BaSrTi$_{2}$O$_{6}$ (Pm), neutral V$_{O}$ center (site 1 of 4), 30-atom cell | DFT (PBEsol) (remark: doubtful: the moment doesn't fit the electron count, so bands are partly filled on this k-mesh) | total spin moment per cell 0.901 Bohr magnetons | maximum site-projected spin moment 0.126 Bohr magnetons
MgZnO$_{2}$ (P3m1), Al$_{Zn}$ center (site 1 of 2), 1 in 8 | DFT (PBE) | ΔE$_{sub}$ -2.45 eV
Ga2SeS (P3m1) | PBE+D3(BJ) | hole effective mass m$_{h}$* harmonically averaged over directions 0.308 m_e
Nb$_{2}$CAs MAX phase, N$_{C}$ center, 25% N | DFT (PBEsol) | density of states N(E) averaged over approximately E$_{F}$ ± 0.4 eV 0.389 states/eV per atom
cubic SrF2 (Fm-3m), (111) surface, 6.8 Å film | rev-vdW-DF2 | ionization energy 7.83 eV; vs measured: SrF2 (Fm-3m): ionisation energy 10.96 eV (printed as work function, Fermi energy plus half the gap)
Al2O3 (R3m) | DFT (PBEsol) | a-axis length 3.017 Å | c-axis length 17.32 Å | D$_{calc}$ 3.720 g/cc | average distance from each atom to its closest neighbor 1.868 Å | average distance between Al and its 5 nearest neighbours 1.901 Å; vs measured: Al2O3 (hexagonal, R-3c): density 3970 kg/m³
Zr2Fe (I4/mcm) | r²SCAN+SOC | density of states N(E) averaged over approximately E$_{F}$ ± 0.4 eV 0.969 states/eV per atom
Ge$_{5}$SiN$_{8}$ (R$\bar{3}$m) | DFT (PBE) | a-axis length 5.818 Å | c-axis length 14.23 Å
Hf$_{3}$ZrC$_{4}$ (Pm$\bar{3}$m) | SevenNet-l3i5 (machine-learned potential) | cell volume per atom 12.7 Å3/atom
HfZrO$_{4}$ (P$\bar{4}$m2), neutral V$_{Zr}$ center, under +2.4% of biaxial strain in the (001) plane, 24-atom cell | DFT (PBE) | mean outward relaxation of the nearest neighbours around the defect 0.146 Å | maximum displacement of a host atom from its unrelaxed position 0.213 Å
ZrTiN$_{2}$ (P4/mmm), Pb$_{Ti}$ center, 1 in 8 | DFT (PBEsol) | density of states N(E) averaged over approximately E$_{F}$ ± 0.4 eV 0.367 states/eV per atom
hexagonal diamond (C), (10$\bar{1}$0) face, 8.7 Å film, hydrogen-capped | revPBE | calculated energy band gap 2.12 eV; vs measured: bulk C (diamond, Fd-3m): band gap 5.5 eV (298 K)
WMo (Cmmm), (010) surface, 9.0 Å film | DFT (PBE) | average distance from each atom to its closest neighbor 2.683 Å | slab thickness between the outermost nuclei 6.630 Å | minimum atomic pair distance r$_{min}$ 2.667 Å
BaPSe$_{3}$ (P2$_{1}$/c), (010) face, 8.1 Å film | PBE+D3 | conduction band minimum below the vacuum level 4.18 eV
NiCu2 (Fm-3m), (110) surface, 7.5 Å film | r2SCAN meta-GGA | vacuum work function 4.78 eV
Mg$_{2}$OsH$_{6}$ (Fm$\bar{3}$m), (111) face, 11.5 Å film | HSE06@PBE | conduction band minimum below the vacuum level 1.40 eV